Relaxed structures from a DFT study of W substituting for Al at the coincidence interface of Al-terminated θ-CuAl2(001) with O-terminated α-quartz SiO2(0001)

They can include metastable forms and reference structures, such as a clean host or a free molecule. Learned potentials proposed many of the starting structures, and made any amorphous part.

A periodic cell (Al59Cu30O60Si25W), relaxed in r2SCAN with the first 33 atoms held:
175
Lattice="6.0007 6.0007 0 -12.0015 6.0007 0 0.1169 0.6609 22.6178" pbc="T T T"
Al 0.619 3.66 0.053
Al -5.55 5.508 0.087
Al 3.239 3.536 0.199
Al -7.924 4.222 0.271
Cu -5.971 8.107 0.367
Cu 0.267 1.267 0.821
Al 4.254 6.035 0.824
Al -0.19 6.169 0.822
Cu -5.81 2.96 0.87
Al -7.875 6.956 1.012
Cu -3.74 4.125 1.244
Al -4.161 9.247 1.242
Si 0.973 8.276 19.82
Si -8.948 5.575 20.029
Si -3.844 6.82 20.084
Si -0.735 3.488 20.204
Si -7.188 10.127 20.227
O -0.461 8.734 20.315
O -10.153 6.341 20.795
O -2.442 6.659 20.939
O -5.091 6.608 21.023
O 2.003 7.923 21.016
O -8.457 9.69 21.11
O -2.273 10.514 21.092
O 0.512 3.317 21.195
O -2.027 3.926 21.155
Al -1.923 8.589 21.187
O -5.868 10.186 21.176
Cu -9.641 8.009 22.038
Al -5.25 11.638 22.083
Al -3.192 2.905 22.272
Al -2.028 5.475 22.258
Cu 2.129 6.307 22.436
Cu -2.005 7.81 1.087
Cu -9.87 5.673 1.415
Cu -1.15 3.549 1.723
Cu -4.199 6.745 1.759
Cu 1.917 7.009 1.832
Cu -7.184 9.686 1.974
Al -2.232 5.617 2.857
Al 0.794 4.768 3.01
Al -0.311 1.571 3.148
Al -5.187 4.731 3.118
Al -6.15 7.694 3.096
Al -0.237 7.689 3.123
Al 2.727 2.846 3.222
Al -3.214 2.817 3.269
Al 3.716 5.607 3.346
Al -8.075 5.728 3.297
Al -3.015 8.524 3.354
Al -5.053 10.481 3.396
Cu -10.193 6.678 4.15
Cu -1.12 3.682 4.212
Cu -1.112 9.689 4.238
Cu -4.181 6.671 4.33
Cu 1.75 6.705 4.321
Cu -7.176 9.677 4.443
Al 0.95 2.641 5.44
Al -2.083 1.639 5.469
Al -5.055 2.81 5.475
Al -3.096 4.713 5.467
Al -0.226 5.689 5.531
Al -6.173 5.769 5.474
Al -8.165 7.66 5.511
Al -3.173 10.58 5.521
Al -2.1 7.567 5.64
Al -5.181 8.746 5.598
Al -6.207 11.733 5.56
Al 2.698 4.65 5.687
Cu -0.952 3.585 6.612
Cu -1.061 9.722 6.593
Cu -10.11 6.605 6.683
Cu -4.241 6.847 6.769
Cu 1.903 6.824 6.752
Cu -7.26 9.713 6.893
Al -7.9 5.841 7.673
Al -3.038 2.934 7.754
W -2.137 5.673 7.764
Al -0.254 7.576 7.839
Al -4.896 4.83 7.927
Al -5.137 10.562 7.894
Al -0.039 1.574 7.985
Al 3.882 5.825 7.971
Al -2.997 8.638 7.994
Al 0.731 5.026 8.1
Al -6.087 7.831 8.142
Al -9.31 8.7 8.055
Cu -0.884 9.706 8.876
Cu -1.036 3.598 9.009
Cu -10.034 6.378 9.108
Cu 2.047 7.103 9.189
Cu -7.264 9.779 9.442
Cu -4.023 6.801 9.473
Al -8.581 4.717 10.085
Al -7.98 7.329 10.097
Al -5.964 5.429 10.326
Al -2.063 7.997 10.443
Al 0.516 8.531 10.382
Al -2.398 2.44 10.581
Al 0.729 4.012 10.613
Al -1.86 5.311 10.573
Al -5.572 11.105 10.603
Al 3.332 5.605 10.679
Al -5.571 8.153 10.915
Al -10.457 7.724 11.07
O -5.373 4.016 11.561
O -2.802 3.973 11.648
O -2.474 9.643 11.577
O -4.974 9.749 11.735
O -0.401 5.061 11.75
O 2.029 5.155 11.821
O 4.005 7.047 11.808
O -8.808 7.565 11.82
O -11.5 6.455 11.918
O -6.291 7.688 12.488
Si -4.123 4.203 12.597
Si -3.649 9.615 12.699
Si 0.771 5.472 12.811
Si -0.762 0.851 12.882
Si -7.769 7.872 13.045
O -4.215 5.693 13.182
O 0.541 6.952 13.418
O -3.505 8.22 13.478
O -0.493 2.234 13.633
O -8.099 9.365 13.587
O -3.641 10.861 13.703
O -4.142 3.134 13.807
O 5.062 5.66 13.935
O 0.895 4.429 14.043
Si -3.819 6.838 14.248
O -8.053 6.874 14.277
Si 1.102 7.935 14.596
Si -7.424 10.315 14.695
Si 0.049 3.261 14.767
Si -8.818 5.607 14.882
O -2.482 6.304 14.989
O -4.989 7.113 15.322
O -1.227 3.957 15.445
O -7.741 4.56 15.443
O -6.215 9.495 15.401
O 2.147 7.069 15.459
O -0.065 8.542 15.544
O 0.956 2.456 15.818
O 3.519 4.778 15.805
O -9.866 6.094 16.003
Si -2.005 5.214 16.09
Si -5.675 8.23 16.271
Si -0.879 9.636 16.434
Si 2.687 5.961 16.518
O -3.288 4.532 16.78
Si -10.494 7.331 16.845
O -1.036 6.024 17.092
O -6.86 7.467 17.064
O 1.456 5.19 17.239
O -5.856 4.571 17.261
O -4.56 8.812 17.285
O 3.653 6.779 17.511
O -1.935 8.938 17.461
O 0.286 0.749 17.721
O -9.341 7.994 17.776
Si -4.392 4.642 17.946
Si 0.19 5.722 18.108
Si -3.337 9.226 18.222
Si -7.822 7.799 18.332
Si 4.891 6.816 18.546
O -4.063 6.051 18.685
O -3.458 10.749 18.72
O 0.748 7.035 18.813
O -4.259 3.444 18.989
O -7.135 9.108 18.965
O -0.388 4.659 19.154
O -1.153 2.185 19.379
O -7.857 6.63 19.454
O 4.709 5.61 19.581
O -3.399 8.383 19.653

A periodic cell (Al59Cu30O60Si25W), relaxed in r2SCAN with the first 33 atoms held:
175
Lattice="6.0007 6.0007 0 -12.0015 6.0007 0 0.1169 0.6609 22.6178" pbc="T T T"
Al 0.619 3.66 0.053
Al -5.55 5.508 0.087
Al 3.239 3.536 0.199
Al -7.924 4.222 0.271
Cu -5.971 8.107 0.367
Cu 0.267 1.267 0.821
Al 4.254 6.035 0.824
Al -0.19 6.169 0.822
Cu -5.81 2.96 0.87
Al -7.875 6.956 1.012
Cu -3.74 4.125 1.244
Al -4.161 9.247 1.242
Si 0.973 8.276 19.82
Si -8.948 5.575 20.029
Si -3.844 6.82 20.084
Si -0.735 3.488 20.204
Si -7.188 10.127 20.227
O -0.461 8.734 20.315
O -10.153 6.341 20.795
O -2.442 6.659 20.939
O -5.091 6.608 21.023
O 2.003 7.923 21.016
O -8.457 9.69 21.11
O -2.273 10.514 21.092
O 0.512 3.317 21.195
O -2.027 3.926 21.155
Al -1.923 8.589 21.187
O -5.868 10.186 21.176
Cu -9.641 8.009 22.038
Al -5.25 11.638 22.083
Al -3.192 2.905 22.272
Al -2.028 5.475 22.258
Cu 2.129 6.307 22.436
Cu -2.009 7.808 1.09
Cu -9.869 5.679 1.413
Cu -1.156 3.629 1.755
Cu -4.219 6.752 1.773
Cu 1.928 7.043 1.81
Cu -7.155 9.695 1.946
Al -2.251 5.68 2.881
Al 0.84 4.781 3.001
Al -5.218 4.769 3.109
Al -6.153 7.702 3.121
Al -0.224 7.731 3.109
Al -0.292 1.647 3.151
Al 2.749 2.84 3.211
Al -3.23 2.848 3.275
Al 3.785 5.647 3.329
Al -8.094 5.734 3.303
Al -3.014 8.561 3.343
Al -5.045 10.503 3.379
Cu -1.141 3.748 4.25
Cu -10.205 6.7 4.151
Cu -7.113 3.717 4.265
Cu 1.806 6.734 4.284
Cu -4.186 6.688 4.363
Cu -7.152 9.684 4.407
Al -0.2 5.755 5.441
Al -2.095 1.66 5.49
Al 0.912 2.7 5.459
Al -5.087 2.76 5.482
Al -3.174 4.698 5.483
Al -6.214 5.765 5.52
Al -8.157 7.671 5.525
Al -3.208 10.605 5.526
Al -6.213 11.77 5.523
Al 2.767 4.618 5.592
Al -2.137 7.592 5.617
Al -5.142 8.73 5.61
Cu -1.117 3.696 6.63
Cu -1.142 9.674 6.631
Cu -10.149 6.65 6.665
Cu 1.903 6.679 6.734
Cu -4.224 6.692 6.809
Cu -7.219 9.747 6.847
Al -7.956 5.758 7.738
Al -0.217 7.409 7.696
Al -5.028 4.505 7.789
Al 0.979 4.572 7.759
Al -3.046 2.669 7.867
Al -5.194 10.622 7.883
Al 0.018 1.73 8.015
Al -2.293 5.641 7.992
Al 3.963 5.848 7.954
Al -6.227 7.827 8.017
Al -3.236 8.703 7.966
Al -9.062 8.511 8.18
Cu -1.041 9.327 8.906
Cu -1.112 3.752 9.019
Cu -10.012 6.328 9.08
Cu 1.943 6.721 9.249
Cu -4.323 6.738 9.31
Cu -7.233 9.903 9.427
W -7.663 7.026 10.061
Al -8.505 4.644 10.209
Al -5.909 5.094 10.252
Al 0.529 8.34 10.326
Al 0.843 4.184 10.366
Al -2.299 7.799 10.451
Al -2.407 2.474 10.564
Al -5.558 11.199 10.606
Al -5.511 8.371 10.691
Al -1.656 5.274 10.897
Al 3.373 5.555 10.855
Al -10.378 7.849 10.891
O -5.299 3.825 11.545
O -2.534 9.389 11.589
O 4.127 7.164 11.734
O -2.727 3.968 11.778
O -0.087 5.005 11.819
O -11.415 6.572 11.838
O -5.009 9.795 11.776
O -8.933 7.642 11.854
O -6.454 7.568 12.015
O 2.426 5.357 12.333
Si -4.117 4.135 12.643
Si -3.684 9.562 12.726
Si -0.667 0.916 12.828
Si -7.766 7.855 12.925
Si 0.983 5.451 12.984
O -4.316 5.633 13.205
O 0.484 6.905 13.536
O -3.67 8.176 13.52
O -7.87 9.339 13.53
O -0.39 2.269 13.617
O -3.549 10.838 13.674
O -4.148 3.091 13.862
O 5.171 5.69 13.858
O 0.972 4.416 14.227
O -7.893 6.821 14.159
Si -3.901 6.776 14.278
Si -7.322 10.356 14.643
Si 1.082 7.91 14.664
Si 0.038 3.257 14.82
Si -8.741 5.635 14.834
O -2.541 6.29 14.999
O -1.308 3.935 15.366
O -5.064 7.068 15.351
O -6.137 9.551 15.422
O -7.724 4.586 15.486
O 2.142 7.07 15.528
O -0.068 8.552 15.603
O 3.564 4.799 15.711
O -9.805 6.199 15.906
O 0.826 2.449 15.953
Si -2.011 5.195 16.077
Si -5.685 8.243 16.281
Si 2.736 5.932 16.515
Si -0.876 9.652 16.477
O -3.279 4.526 16.806
Si -10.492 7.313 16.869
O -0.967 5.968 17.032
O -6.904 7.506 17.046
O -5.857 4.59 17.303
O 1.536 5.157 17.289
O -4.553 8.773 17.304
O 3.733 6.741 17.484
O -1.934 8.938 17.487
O -11.65 6.631 17.766
O -9.36 7.997 17.806
Si -4.385 4.646 17.965
Si 0.232 5.704 18.1
Si -3.34 9.222 18.237
Si -7.837 7.81 18.34
Si 4.939 6.791 18.553
O -4.051 6.062 18.683
O -3.459 10.751 18.717
O 0.747 7.048 18.791
O -4.25 3.453 19.011
O -7.135 9.118 18.962
O -0.385 4.676 19.164
O -1.106 2.188 19.344
O -7.855 6.632 19.454
O 4.696 5.622 19.618
O -3.402 8.389 19.672

A periodic cell (Al59Cu30O60Si25W), relaxed in r2SCAN with the first 33 atoms held:
175
Lattice="6.0007 6.0007 0 -12.0015 6.0007 0 0.1169 0.6609 22.6178" pbc="T T T"
Al 0.619 3.66 0.053
Al -5.55 5.508 0.087
Al 3.239 3.536 0.199
Al -7.924 4.222 0.271
Cu -5.971 8.107 0.367
Cu 0.267 1.267 0.821
Al 4.254 6.035 0.824
Al -0.19 6.169 0.822
Cu -5.81 2.96 0.87
Al -7.875 6.956 1.012
Cu -3.74 4.125 1.244
Al -4.161 9.247 1.242
Si 0.973 8.276 19.82
Si -8.948 5.575 20.029
Si -3.844 6.82 20.084
Si -0.735 3.488 20.204
Si -7.188 10.127 20.227
O -0.461 8.734 20.315
O -10.153 6.341 20.795
O -2.442 6.659 20.939
O -5.091 6.608 21.023
O 2.003 7.923 21.016
O -8.457 9.69 21.11
O -2.273 10.514 21.092
O 0.512 3.317 21.195
O -2.027 3.926 21.155
Al -1.923 8.589 21.187
O -5.868 10.186 21.176
Cu -9.641 8.009 22.038
Al -5.25 11.638 22.083
Al -3.192 2.905 22.272
Al -2.028 5.475 22.258
Cu 2.129 6.307 22.436
Cu -2.006 7.797 1.083
Cu -9.88 5.692 1.435
Cu -1.171 3.615 1.722
Cu -4.215 6.759 1.762
Cu 1.951 7.02 1.818
Cu -7.151 9.709 1.971
Al -2.248 5.679 2.857
Al 0.867 4.76 2.993
Al -0.268 1.665 3.124
Al -5.202 4.764 3.084
Al -6.14 7.704 3.121
Al -0.198 7.68 3.119
Al 2.772 2.853 3.209
Al -3.213 2.83 3.277
Al -8.036 5.713 3.27
Al -3.021 8.55 3.333
Al 3.848 5.665 3.361
Al -5.042 10.499 3.399
Cu -10.158 6.698 4.074
Cu -7.084 3.684 4.212
Cu -1.146 3.76 4.202
Cu 1.865 6.73 4.296
Cu -4.176 6.691 4.352
Cu -7.132 9.696 4.46
Al 0.859 2.664 5.449
Al -3.207 4.714 5.44
Al -0.188 5.742 5.387
Al -5.049 2.726 5.474
Al -6.148 5.705 5.477
Al -8.116 7.599 5.467
Al -3.142 10.551 5.469
Al -6.19 11.839 5.524
Al -2.043 1.675 5.553
Al 2.736 4.584 5.587
Al -2.104 7.57 5.573
Al -5.148 8.734 5.645
Cu -1.257 3.792 6.608
Cu -10.049 6.525 6.608
Cu -1.08 9.627 6.574
Cu 1.854 6.614 6.735
Cu -4.204 6.71 6.81
Cu -7.335 9.592 6.893
Al -7.882 5.745 7.645
W -0.132 1.646 7.695
Al 0.817 4.5 7.71
Al -0.219 7.474 7.727
Al -4.9 4.497 7.807
Al -3.137 8.739 7.933
Al -5.404 10.725 7.899
Al -2.984 2.449 8.016
Al -2.232 5.712 7.962
Al 3.979 5.797 8.008
Al -9.372 8.487 8.024
Al -6.119 7.779 8.101
Cu -0.925 9.523 8.868
Cu -1.175 3.756 9.024
Cu -10.012 6.266 9.069
Cu 1.783 6.397 9.19
Cu -4.137 6.843 9.337
Cu -7.288 9.693 9.455
Al -8.496 4.674 10.133
Al -7.977 7.244 10.082
Al 0.875 8.582 10.084
Al -5.907 5.355 10.23
Al 0.789 4.159 10.37
Al -2.064 7.908 10.395
Al -5.561 11.088 10.588
Al -2.334 2.559 10.666
Al 1.544 1.81 10.905
Al -1.657 5.343 10.889
Al 3.329 5.522 10.854
Al -5.598 8.156 10.86
O -5.224 3.958 11.427
O -2.448 9.486 11.561
O 4.133 7.142 11.706
O -4.951 9.717 11.701
O -0.101 5.023 11.81
O -11.424 6.495 11.827
O -8.848 7.596 11.756
O -2.666 4.029 11.859
O 2.405 5.402 12.348
O -6.334 7.653 12.402
Si -4.121 4.172 12.62
Si -3.639 9.537 12.676
Si -0.68 0.859 12.814
Si 0.956 5.446 12.991
Si -7.801 7.852 12.989
O -4.338 5.641 13.224
O -3.549 8.141 13.447
O -0.399 2.203 13.62
O 0.427 6.868 13.584
O -8.085 9.325 13.586
O -3.605 10.783 13.675
O -4.219 3.075 13.789
O 5.132 5.618 13.806
O 0.954 4.367 14.197
O -8.074 6.83 14.203
Si -3.875 6.79 14.26
Si -7.405 10.328 14.636
Si 1.048 7.915 14.653
Si 0.028 3.215 14.811
Si -8.833 5.585 14.855
O -2.529 6.265 14.983
O -5.021 7.117 15.337
O -1.309 3.903 15.373
O -6.206 9.52 15.387
O -7.757 4.583 15.487
O 2.136 7.114 15.526
O -0.085 8.566 15.604
O 3.554 4.846 15.735
O 0.827 2.413 15.941
O -9.901 6.095 15.948
Si -2.018 5.173 16.068
Si -5.694 8.255 16.269
Si 2.712 5.974 16.521
Si -0.896 9.66 16.479
O -3.298 4.518 16.792
Si -10.517 7.276 16.877
O -0.993 5.956 17.036
O -6.883 7.49 17.052
O -5.874 4.596 17.306
O 1.512 5.178 17.272
O -4.578 8.82 17.294
O 3.693 6.774 17.512
O -1.949 8.938 17.49
O -11.68 6.64 17.794
O -9.354 7.957 17.78
Si -4.395 4.646 17.959
Si 0.213 5.708 18.097
Si -3.357 9.229 18.234
Si -7.833 7.799 18.333
Si 4.907 6.797 18.569
O -4.05 6.058 18.684
O -3.466 10.756 18.722
O 0.73 7.047 18.795
O -4.256 3.452 19.005
O -7.15 9.118 18.958
O -0.384 4.67 19.162
O -1.128 2.187 19.366
O -7.852 6.631 19.459
O 4.675 5.622 19.627
O -3.413 8.389 19.667

A slab (Al59Cu30O60Si25W, net moment 1.7 μB), relaxed in r2SCAN with the first 33 atoms held:
175
Lattice="6.0007 6.0007 0 -12.0015 6.0007 0 0 0 34.44" pbc="T T F"
Si 0.973 8.276 14.96
Si -8.948 5.575 15.169
Si -3.844 6.82 15.224
Si -0.735 3.488 15.343
Si -7.188 10.127 15.366
O -0.461 8.734 15.455
O -10.153 6.341 15.935
O -2.442 6.659 16.078
O 3.544 3.689 16.25
O -8.274 4.513 16.232
O -5.091 6.608 16.162
O 2.003 7.923 16.155
O 0.512 3.317 16.334
O -2.027 3.926 16.295
Al -1.923 8.589 16.326
O -5.868 10.186 16.315
Al -11.251 5.637 17.222
Cu -9.641 8.009 17.177
Al -3.192 2.905 17.411
Al -2.028 5.475 17.397
Cu 2.129 6.307 17.576
Al 0.736 4.32 17.81
Al -5.433 6.169 17.845
Al 3.356 4.197 17.956
Al -7.807 4.883 18.028
Cu -5.854 8.768 18.124
Cu 0.384 1.928 18.578
Cu -5.693 3.621 18.627
Al 4.371 6.695 18.581
Al -0.073 6.829 18.58
Al -7.758 7.617 18.769
Cu -3.624 4.786 19.001
Al -4.044 9.908 18.999
O -8.612 7.8 6.537
O -3.505 9.714 6.497
O -0.252 0.683 6.576
O -3.261 3.974 6.569
O 1.543 5.707 6.677
O -10.898 6.515 7.412
O -6.268 7.832 7.604
O -2.168 4.121 7.749
O 2.669 5.835 7.824
Si -4.075 9.254 7.902
Si -7.909 7.769 7.986
Si -3.751 4.032 8.11
O -5.752 9.102 8.079
Si -0.336 0.579 8.186
Si 1.141 5.422 8.218
O -3.459 7.807 8.329
O -4.452 5.332 8.735
O -4.354 2.75 8.835
O 0.857 3.964 8.791
O -8.236 6.423 8.817
O 5.204 5.305 8.993
O -8.24 9.002 8.991
O -0.686 1.848 9.099
O 0.289 6.513 9.059
O -3.82 10.297 9.142
Si -3.895 6.705 9.399
Si -0.029 3.113 9.837
Si -7.514 10.152 9.838
Si -8.952 5.437 9.857
Si 0.896 7.781 9.875
O -2.595 6.33 10.29
O -1.211 4.04 10.404
O -5.057 7.264 10.376
O -7.795 4.745 10.749
O 3.325 4.898 10.689
O -0.26 8.584 10.655
O -9.931 6.252 10.877
O 1.957 7.189 10.937
O -6.461 9.516 10.898
O 0.879 2.59 11.073
Si -1.938 5.209 11.224
Si -5.687 8.236 11.476
Si -6.907 3.723 11.59
Si 2.695 5.968 11.694
Si -10.465 7.372 11.904
O -3.106 4.442 12.046
O -0.885 5.973 12.182
O -5.739 4.554 12.348
O -6.721 7.33 12.341
O -4.51 8.784 12.452
O 1.606 5.121 12.568
O 3.808 6.693 12.604
O -1.876 9.013 12.705
O -9.25 7.948 12.829
O 0.418 0.739 12.907
Si -4.312 4.619 13.086
Si 0.267 5.69 13.271
Si -3.317 9.238 13.384
Si -7.779 7.762 13.475
Si -1.004 0.797 13.673
O -4.024 6.045 13.836
O -9.486 4.76 13.883
O 0.761 7.034 13.976
O -7.144 9.104 14.12
O -4.251 3.468 14.194
O -0.399 4.702 14.353
O -1.113 2.177 14.514
O -7.861 6.651 14.663
O 4.764 5.63 14.765
O -3.393 8.397 14.839
Cu -1.883 8.465 18.866
Cu -9.756 6.351 19.193
Cu -1.052 4.298 19.488
Cu -4.101 7.411 19.532
Cu 2.048 7.704 19.59
Cu -7.015 10.386 19.697
Al -2.136 6.347 20.609
Al 0.97 5.448 20.772
Al -6.03 8.358 20.846
Al -0.156 2.344 20.881
Al 2.88 3.543 20.942
Al -5.12 5.405 20.86
Al -0.099 8.389 20.886
Al -3.1 3.512 21.048
Al -7.924 6.354 21.046
Al 3.95 6.36 21.106
Al -2.898 9.236 21.107
Al -4.902 11.189 21.148
Cu -10.043 7.388 21.833
Cu -1.028 4.448 21.967
Cu -6.994 4.355 22.091
Cu -4.064 7.337 22.077
Cu 1.954 7.421 22.057
Cu -7.006 10.365 22.13
Al 0.964 3.35 23.212
Al -3.09 5.359 23.217
Al -0.095 6.425 23.196
Al -8.021 8.287 23.2
Al -0.08 0.486 23.28
Al -1.948 2.345 23.298
Al -4.988 3.41 23.309
Al -9.053 5.276 23.291
Al 2.849 5.27 23.315
Al -6.084 6.388 23.304
Al -5.021 9.388 23.329
Al -1.985 8.289 23.376
Cu -1.114 4.461 24.393
Cu -9.972 7.273 24.394
Cu -7.028 4.33 24.523
Cu 1.911 7.296 24.463
Cu -4.084 7.361 24.485
Cu -7.131 10.291 24.502
W -0.106 2.307 25.488
Al -3.017 3.302 25.634
Al 2.773 3.293 25.619
Al 0.909 5.21 25.598
Al 4.036 6.449 25.644
Al -5.135 11.387 25.648
Al -4.967 5.241 25.651
Al -8.007 6.356 25.681
Al -2.047 6.413 25.653
Al -6.147 8.273 25.656
Al -0.108 8.271 25.659
Al -3.176 9.434 25.661
Cu -1.121 4.386 26.909
Cu -10.035 7.277 26.949
Cu -4.078 7.331 26.933
Cu 1.927 7.291 26.924
Cu -7.149 10.335 26.936
Cu -7.087 4.333 26.972
Al 2.745 5.184 27.827
Al -0.154 0.46 27.889
Al -1.952 2.273 27.878
Al 0.871 3.29 27.87
Al -4.998 3.359 27.915
Al -9.259 5.163 27.892
Al -3.18 5.223 27.9
Al -6.141 6.424 27.887
Al -0.132 6.384 27.924
Al -1.97 8.237 27.873
Al -8.01 8.255 27.922
Al -5.134 9.336 27.952

A slab (Al59Cu30O60Si25W, net moment 1.7 μB), relaxed in r2SCAN with the first 33 atoms held:
175
Lattice="6.0007 6.0007 0 -12.0015 6.0007 0 0 0 34.44" pbc="T T F"
Si 0.973 8.276 14.96
Si -8.948 5.575 15.169
Si -3.844 6.82 15.224
Si -0.735 3.488 15.343
Si -7.188 10.127 15.366
O -0.461 8.734 15.455
O -10.153 6.341 15.935
O -2.442 6.659 16.078
O 3.544 3.689 16.25
O -8.274 4.513 16.232
O -5.091 6.608 16.162
O 2.003 7.923 16.155
O 0.512 3.317 16.334
O -2.027 3.926 16.295
Al -1.923 8.589 16.326
O -5.868 10.186 16.315
Al -11.251 5.637 17.222
Cu -9.641 8.009 17.177
Al -3.192 2.905 17.411
Al -2.028 5.475 17.397
Cu 2.129 6.307 17.576
Al 0.736 4.32 17.81
Al -5.433 6.169 17.845
Al 3.356 4.197 17.956
Al -7.807 4.883 18.028
Cu -5.854 8.768 18.124
Cu 0.384 1.928 18.578
Cu -5.693 3.621 18.627
Al 4.371 6.695 18.581
Al -0.073 6.829 18.58
Al -7.758 7.617 18.769
Cu -3.624 4.786 19.001
Al -4.044 9.908 18.999
O -8.61 7.8 6.538
O -3.507 9.716 6.499
O -0.246 0.695 6.579
O -3.26 3.975 6.571
O 1.522 5.708 6.67
O -10.895 6.519 7.419
O -6.268 7.826 7.609
O -2.169 4.117 7.754
O 2.657 5.832 7.81
Si -4.078 9.252 7.903
Si -7.909 7.765 7.987
Si -3.753 4.029 8.111
O -5.755 9.1 8.077
Si -0.336 0.58 8.188
Si 1.131 5.421 8.213
O -3.461 7.803 8.326
O -4.454 5.329 8.737
O -4.358 2.747 8.832
O 0.851 3.961 8.786
O -8.238 6.416 8.813
O 5.194 5.301 8.981
O -8.241 8.995 8.996
O -0.687 1.842 9.108
O 0.284 6.51 9.061
O -3.823 10.292 9.146
Si -3.896 6.703 9.398
Si -0.029 3.112 9.839
Si -7.515 10.15 9.836
Si -8.954 5.434 9.857
Si 0.893 7.779 9.874
O -2.594 6.33 10.287
O -1.209 4.039 10.409
O -5.055 7.264 10.377
O 3.326 4.897 10.69
O -0.261 8.585 10.655
O -7.797 4.745 10.752
O -9.933 6.252 10.874
O 1.956 7.188 10.934
O -6.458 9.52 10.895
O 0.885 2.594 11.072
Si -1.939 5.209 11.224
Si -5.686 8.237 11.475
Si -6.908 3.722 11.591
Si 2.693 5.967 11.693
Si -10.465 7.372 11.903
O -3.108 4.444 12.044
O -0.888 5.975 12.184
O -5.741 4.554 12.35
O -6.723 7.332 12.339
O -4.511 8.784 12.453
O 1.603 5.121 12.566
O 3.805 6.694 12.605
O -1.877 9.012 12.706
O -9.251 7.945 12.83
O 0.415 0.74 12.903
Si -4.313 4.619 13.086
Si 0.266 5.691 13.271
Si -3.317 9.238 13.384
Si -7.779 7.761 13.475
Si -1.006 0.797 13.672
O -4.024 6.045 13.836
O -9.486 4.76 13.883
O 0.761 7.035 13.977
O -7.144 9.103 14.121
O -4.251 3.468 14.194
O -0.4 4.702 14.353
O -1.113 2.177 14.514
O -7.86 6.649 14.663
O 4.766 5.63 14.764
O -3.393 8.397 14.84
Cu -1.884 8.474 18.875
Cu -9.753 6.343 19.187
Cu -1.046 4.262 19.485
Cu -4.094 7.407 19.521
Cu 2.026 7.693 19.596
Cu -7.034 10.361 19.688
Al -2.131 6.309 20.629
Al 0.907 5.451 20.784
Al -6.046 8.341 20.826
Al -0.239 2.262 20.873
Al 2.848 3.527 20.906
Al -5.13 5.403 20.872
Al -0.127 8.388 20.893
Al -3.132 3.513 21.048
Al 3.832 6.299 21.062
Al -7.963 6.355 21.061
Al -2.897 9.206 21.131
Al -4.902 11.162 21.138
Cu -10.094 7.386 21.852
Cu -1.036 4.375 21.966
Cu -7.01 4.348 22.117
Cu -4.091 7.328 22.068
Cu 1.86 7.405 22.072
Cu -7.036 10.343 22.101
Al 1.015 3.378 23.142
Al -0.104 0.422 23.24
Al -2.004 2.329 23.24
Al -8.05 8.324 23.199
Al -4.96 3.49 23.313
Al -9.061 5.268 23.318
Al 2.845 5.32 23.339
Al -3.003 5.401 23.259
Al -6.099 6.432 23.294
Al -0.148 6.39 23.263
Al -5.027 9.394 23.296
Al -1.989 8.271 23.431
Cu -0.954 4.289 24.389
Cu -10.036 7.332 24.374
Cu -6.962 4.421 24.547
Cu -4.136 7.441 24.496
Cu 1.999 7.442 24.472
Cu -7.082 10.383 24.482
Al -0.039 2.285 25.574
Al 2.836 3.429 25.582
Al -3.004 3.529 25.603
Al 0.924 5.439 25.629
Al -7.978 6.463 25.623
W -1.949 6.453 25.551
Al -4.964 11.285 25.602
Al -4.883 5.398 25.688
Al 4.017 6.443 25.655
Al -0.1 8.296 25.693
Al -6.131 8.389 25.696
Al -2.978 9.355 25.727
Cu -10.025 7.353 26.843
Cu -0.956 4.332 26.891
Cu 2.019 7.421 26.944
Cu -7.064 10.416 26.927
Cu -6.964 4.415 27
Cu -4.079 7.444 27.007
Al -4.832 3.531 27.844
Al 2.784 5.259 27.843
Al -0.042 0.423 27.873
Al -1.875 2.301 27.875
Al 1.002 3.334 27.925
Al -9.047 5.351 27.906
Al -2.967 5.381 27.876
Al -0.093 6.431 27.922
Al -6.223 6.594 27.89
Al -1.896 8.232 27.927
Al -8.104 8.42 27.92
Al -4.947 9.554 27.918
